[LAK] Cs2PdHgBr6 (I4/mmm): R at 589 nm = 16.94 %, 589 nm refractive index = 2.329, extinction coefficient at 589 nm = 0.364, 193 nm refractive index = 2.004, extinction coefficient at 193 nm = 0.695
[PBEsol] CaZnCdSeO6 (R3), lattice parameters set to CaZnCdTeO6 values: R at 589 nm = 18.68 %, 589 nm refractive index = 2.505, extinction coefficient at 589 nm = 0.192, 193 nm refractive index = 2.331, extinction coefficient at 193 nm = 0.854
[LDA] 1T-TiSe2 (P-3m1), -1.5% uniaxial strain along [1-100]: R at 589 nm = 29.15 %, 589 nm refractive index = 2.247, extinction coefficient at 589 nm = 1.464, 193 nm refractive index = 1.117, extinction coefficient at 193 nm = 1.474 [experimental value: unstrained TiSe2 (P-3m1): refractive index = 5.92]
[r2SCAN] Ag4CuAl5 (P4/mmm), lattice parameters set to Rh4CuAl5 values: R at 589 nm = 67.74 %, 589 nm refractive index = 3.236, extinction coefficient at 589 nm = 4.710
[r2SCAN] CoSnNi6 (P4/mmm): R at 589 nm = 68.17 %, 589 nm refractive index = 2.219, extinction coefficient at 589 nm = 4.186, 193 nm refractive index = 1.379, extinction coefficient at 193 nm = 2.074
[LDA] Hf2ZrN2 (R3m), at p = 10 GPa: R at 589 nm = 54.13 %, 589 nm refractive index = 2.810, extinction coefficient at 589 nm = 3.161, 193 nm refractive index = 2.333, extinction coefficient at 193 nm = 2.042
[r2SCAN] Ba2Ag6In (P-3m1): R at 589 nm = 65.97 %, 589 nm refractive index = 1.733, extinction coefficient at 589 nm = 3.592, 193 nm refractive index = 0.960, extinction coefficient at 193 nm = 1.512
[PBEsol] Al2GaSb2As (I4mm): R at 589 nm = 70.27 %, 589 nm refractive index = 3.832, extinction coefficient at 589 nm = 5.312, 193 nm refractive index = 0.662, extinction coefficient at 193 nm = 2.437
[r2SCAN] TiW2Mn (P4/nmm), (001) plane strained biaxially by -1.2%: R at 589 nm = 55.83 %, 589 nm refractive index = 4.086, extinction coefficient at 589 nm = 3.337, 193 nm refractive index = 1.343, extinction coefficient at 193 nm = 3.140
[r2SCAN] Ag3GeS4 (Pmn21), +2% uniaxial strain along [001]: R at 589 nm = 13.36 %, 589 nm refractive index = 2.130, extinction coefficient at 589 nm = 0.191, 193 nm refractive index = 2.257, extinction coefficient at 193 nm = 1.395
[r2SCAN] Au2Ag2Ga (P4/mbm), -1% uniaxial strain along [110]: R at 589 nm = 81.44 %, 589 nm refractive index = 0.919, extinction coefficient at 589 nm = 4.015, 193 nm refractive index = 1.149, extinction coefficient at 193 nm = 1.398
[mBEEF] Y4PSe2S (P2/m): R at 589 nm = 44.55 %, 589 nm refractive index = 0.941, extinction coefficient at 589 nm = 1.738, 193 nm refractive index = 2.178, extinction coefficient at 193 nm = 1.706
[r2SCAN] Ti2Fe2In (P4/mbm) (remark: doubtful: two programs disagree under PBEsol): R at 589 nm = 57.07 %, extinction coefficient at 589 nm = 3.496
[PBEsol] Zr2S3 (C2/m), ε_[100] = -1.5%, uniaxial: R at 589 nm = 30.30 %, 589 nm refractive index = 1.868, extinction coefficient at 589 nm = 1.580, 193 nm refractive index = 2.244, extinction coefficient at 193 nm = 2.026
[PBEsol] Mo2Al3 (I4/mmm): R at 589 nm = 55.94 %, 589 nm refractive index = 2.965, extinction coefficient at 589 nm = 3.346, 193 nm refractive index = 1.694, extinction coefficient at 193 nm = 3.051
[HSE06+BSE] YAlO2S (P4mm), (001) plane strained biaxially by -3.6%: R at 589 nm = 14.96 %, 589 nm refractive index = 2.262
[PBEsol] FeNi9Cu2 (P4/mmm): R at 589 nm = 69.18 %, 589 nm refractive index = 2.246, extinction coefficient at 589 nm = 4.314, 193 nm refractive index = 1.062, extinction coefficient at 193 nm = 2.014
[r2SCAN] Pd7AuIn4 (P-6m2), lattice parameters set to Ni7AuIn4 values: R at 589 nm = 67.98 %, 589 nm refractive index = 1.514, extinction coefficient at 589 nm = 3.549, 193 nm refractive index = 1.639, extinction coefficient at 193 nm = 1.397
[r2SCAN] AuAgPdSn (Ama2): R at 589 nm = 58.50 %, 589 nm refractive index = 2.326, extinction coefficient at 589 nm = 3.370, extinction coefficient at 193 nm = 1.775
[r2SCAN] HfTa2Pt2S10 (C2/m): R at 589 nm = 36.09 %, 589 nm refractive index = 3.105, extinction coefficient at 589 nm = 1.607, 193 nm refractive index = 2.072, extinction coefficient at 193 nm = 1.519
[TM] cubic SnTe, ε_[111] = +1.5%, uniaxial: R at 589 nm = 70.97 %, 589 nm refractive index = 3.077, extinction coefficient at 589 nm = 5.077, 193 nm refractive index = 1.294, extinction coefficient at 193 nm = 2.261 [experimental value: unstrained SnTe (Fm-3m): refractive index = 6.5 (at 1000 nm, 298 K)]
[r2SCAN] Ir3Ag4Cu (P2/m): R at 589 nm = 67.49 %, 589 nm refractive index = 2.315, extinction coefficient at 589 nm = 4.183, 193 nm refractive index = 1.230, extinction coefficient at 193 nm = 1.596
[revTPSS] SnTiSe4 (P-42c): R at 589 nm = 35.66 %, 589 nm refractive index = 3.654, extinction coefficient at 589 nm = 1.029, 193 nm refractive index = 1.512, extinction coefficient at 193 nm = 1.483
[HSE06+BSE] Ga2AlB2N5 (Imm2): R at 589 nm = 15.79 %, 589 nm refractive index = 2.319